First-principles data

We ran HISS on a substitutional Au impurity at the Mg site (Au_{Mg}) (site 5 of 7) in Al1 Mg14 Zr1 in Amm2 (1 out of 28) and found that its density of states within about 0.4 eV of the Fermi level is 0.363 states/eV per atom.

We ran optPBE-vdW on the (100) surface of Pd8SbTe2 in C2/m (21.4 Å film) (remark: doubtful: it includes the strain energy of another functional's geometry) and found that its surface energy is 0.61 J/m2.

When a substitutional Au impurity at the Cu site (Au_{Cu}) in As1 Cu1 Pd2 in Fm-3m (1 out of 8) is calculated with r2SCAN+SOC, the density of states within about 0.4 eV of the Fermi level is 0.395 states/eV per atom.

We ran TM on a neutral Ge vacancy (next to 4 Ni and 4 Pt) in Pt3Ni3Ge4 in Amm2 (30-atom cell) and found that its density of states within about 0.4 eV of the Fermi level is 0.452 states/eV per atom.

We ran r2SCAN+D3(BJ) on Nb substituting for Mo (site 2 of 2) in V5Mo3 in P4/mmm (1 in 12) and found that its density of states within about 0.4 eV of the Fermi level is 1.103 states/eV per atom.

We ran GGA-PBEsol on Ag1 Pd1 Y2 in P4/mmm and found that its density of states within about 0.2 eV of the Fermi level is 0.779 states/eV per atom, its mean Fermi velocity is 4.678 10⁵ m/s, its shear modulus (Hill average) is 31.58 GPa, its Young's modulus (Hill average) is 84.42 GPa, its elastic constant C11 is 128.4 GPa and its elastic constant C12 is 64.54 GPa.

We ran HSE on Nb1 Ta7 in I4/mmm and found that its density of states within about 0.2 eV of the Fermi level is 1.102 states/eV per atom.

When the Nb2 Si2 Ti1 (101) surface in P4/mbm (slab thickness = 9.2 Å) is calculated with GGA-PBEsol, the density of states within about 0.2 eV of the Fermi level is 0.572 states/eV per atom.

We ran PET-OMat-S (machine-learned potential) on CdHg2Zn2S5 in R3m and found that its formation energy is -0.47 eV/atom.

When a neutral Rh-on-In antisite (Rh_{In}) (site 3 of 3) in Ca2 In8 Rh1 in P4/mmm (33-atom supercell, referenced to the pure elements) is calculated with SOGGA (remark: doubtful: it includes the strain energy of another functional's geometry), the formation energy is 1.03 eV.

We ran GGA-PBEsol on the As1 Rh1 Sc1 (10-10) surface in P-62m (slab thickness = 17.0 Å) and found that its surface energy is 1.79 J/m2.

When a substitutional Ta impurity at the Cr site (Ta_{Cr}) (site 3 of 3) in Ba5 Cr5 O14 in P-3m1 (1 out of 5) is calculated with HSE12 (remark: not the ground state; doubtful: the run may have ended in a false, metastable or unconverged electronic or spin state), the theoretical widest gap near the Fermi level is 3.286 eV, the theoretical gap between filled and empty levels is 3.286 eV and the net spin moment of the cell is 9 μB.